compound & space group & case & functional & remark & isotropic ²⁷Al HFCC [MHz] & ²⁷Al anisotropic hyperfine constant b (A∥ = a + 2b) [MHz] \\
\hline
wurtzite AlN & P6₃mc, hexagonal & Ni_Al, charge -2, spin 1/2, about Cs symmetry, nucleus: Al with 4 N at 1.82 to 1.91 Å, 3.17 Å from the atom with the most spin & HSE06 & the isotropic part lacks core polarization & 2.12 & 0.60 \\
corundum (Al₂O₃) & - & nearest-neighbor Zr_Al–C_Al pair, charge +1, spin 1/2, about C3 symmetry, nucleus: Al with 6 O at 1.77 to 2.21 Å, 3.0 Å from the atom with the most spin, mean of 3 alike & DD-PBE0 on HSE06 geometries & this charge is never the stable one; the isotropic part lacks core polarization & 5.86 & 1.10 \\